Simulation summary

formula	space group	method	result
(10-2)-oriented FeCoSi2 surface	P2_1, monoclinic	r²SCAN	surface energy σ 2.26 J m-2
AlGeS	R-3m, rhombohedral	r²SCAN+D4	enthalpy of formation -0.66 eV per atom